First-principles data

Within r²SCAN, the (1 1 0) face of KPdF₅ [P2₁2₁2₁] is found to have a surface energy of 0.2 J/m2. The (1 1 1) face of Sb₅Se₈ [F-43m] was studied in r²SCAN+rVV10, where its surface energy equals 0.2 J/m2. Within r²SCAN+rVV10, the (20-21) face of tin(II) telluride (SnTe) [P6₃mc] is found to have a surface energy of 0.4 J/m2. The (0001) surface of CaAl3 [R-3m] was studied in r²SCAN, where its surface energy equals 0.9 J/m2. Within r²SCAN, the (1 1 1) face of HfTaO₃N [P2₁] is found to have a surface energy of 1.5 J/m2. The (0001) face of vanadium digermanide (VGe₂) [P6₂22] was studied in r²SCAN, where its surface energy equals 1.4 J/m2. The (1 0 0) face of Nb₃P [I-4] was studied in r²SCAN, where its surface energy equals 2.4 J/m2. The (1 1 0) face of CdAsP [I2₁2₁2₁] was studied in r²SCAN+rVV10, where its surface energy equals 0.8 J/m2. Within PBEsol, the (1 0 1) face of ScTi₂Ru₃ [P4/mmm] is found to have a surface energy of 2.8 J/m2. Within r²SCAN, the (1 2 1) face of NaBaBr₃ [Pnma] is found to have a surface energy of 0.2 J/m2. The (1 0 -1) face of CaV₄O₁₁ [C2/m] was studied in r²SCAN, where its surface energy equals 0.3 J/m2. The (1 1 0) face of ordered In₀.₅Al₀.₅P [I-42d] was studied in r²SCAN+rVV10, where its surface energy equals 1.0 J/m2. The (2 1 1) face of Ag₂CuAsSe₄ [I-4] was studied in r²SCAN+rVV10, where its surface energy equals 0.5 J/m2. Within r²SCAN, the (1 0 0) face of ordered Ta₀.₂₅Nb₀.₇₅C [Pm-3m] is found to have a surface energy of 1.5 J/m2. Within r²SCAN, the (0 2 3) face of Ti₃InN [Cmcm] is found to have a surface energy of 1.9 J/m2. Within r²SCAN, the (20-21) surface of W2OsN [P-6m2] is found to have a surface energy of 3.5 J/m2. The (331) surface of K2RuSnH6 [Fm-3m] was studied in r²SCAN (remark: perhaps lowered by a distortion), where its surface energy equals 0.3 J/m2. The (-122) surface of Ba4ZnGaN4 [P-1] was studied in r²SCAN+rVV10, where its surface energy equals 0.6 J/m2. Within r²SCAN, the (1 3 0) face of Rb₂AsTe₂ [C2/m] is found to have a surface energy of 0.1 J/m2. Within r²SCAN+U, the (301) surface of AgNiVO4 [Pnma] is found to have a surface energy of 0.9 J/m2. The (001) surface of TlAuS [Cmce] was studied in r²SCAN, where its surface energy equals 0.1 J/m2. Within r²SCAN, the (0 2 1) face of ordered Sc₀.₁₂₅Ga₀.₈₇₅N [Cm] is found to have a surface energy of 1.7 J/m2. Within r²SCAN+rVV10, the (1 0 0) face of rock-salt lead telluride is found to have a surface energy of 0.4 J/m2. Within r²SCAN+rVV10, the (1 2 1) face of CdAl₂Te₄ [Pmm2] is found to have a surface energy of 0.4 J/m2. The (10-1) surface of SrFe2O4 [P21] was studied in r²SCAN (remark: may be polar), where its surface energy equals 1.2 J/m2. Within r²SCAN+rVV10, the (1 1 0) face of ordered ZnSnAs₁.₅P₀.₅ [C2] (remark: may be polar) is found to have a surface energy of 1.0 J/m2. The (1 1 0) face of ErZrRu₂ [Fm-3m] was studied in r²SCAN+U, where its surface energy equals 2.1 J/m2. The (1 2 1) face of ordered MgSn₀.₅Ge₀.₅Sb₂ [I-4] was studied in r²SCAN, where its surface energy equals 0.6 J/m2. The (1 1 1) face of Bi₂CdSe₄ [Fd-3m] was studied in r²SCAN (remark: may be polar), where its surface energy equals 0.5 J/m2. The (2 0 -1) face of ScV₂MoC₃H [C2/m] was studied in r²SCAN, where its surface energy equals 1.7 J/m2. The (1 1 0) face of Cd₂GaSbS₂ [Cmc2₁] was studied in r²SCAN+rVV10, where its surface energy equals 0.5 J/m2. The (1 0 0) face of LiAgBi₂O₄ [Iba2] was studied in r²SCAN+rVV10, where its surface energy equals 0.7 J/m2.